monoclinic Mg₅ZnO₆ (C2/m), O-site N (NO) (next to 4 Mg and 2 Zn), on 1 of 12 sublattice sites by DFT-r2SCAN => energy of substitution 5.54 eV
rhombohedral PtCoOSe(112̄0) slab (R3m), 7.9 Å thick film by PBE+U => calculated energy band gap 0.00 eV